First-principles data

rev-vdW-DF2 gives BH2 on Ir(211) with 3.7 preadsorbed B atoms per nm² (supercell area of 1.09 nm²) (remark: an adsorbed state may be short-lived) a shortest bond from adsorbate B to surface B of 1.72 Å, a shortest bond from adsorbate B to surface Ir of 2.15 Å, a shortest bond from adsorbate H to surface B of 1.29 Å and a longest B-H bond length within the adsorbate of 1.45 Å. rev-vdW-DF2 predicts that additional B adatom on Ru(0001) already carrying 23.9 B atoms/nm² (supercell area of 1.59 nm²) (remark: the search may have missed a lower arrangement of the layer) has a shortest bond from adsorbate B to surface B of 1.72 Å and a shortest bond from adsorbate B to surface Ru of 2.08 Å.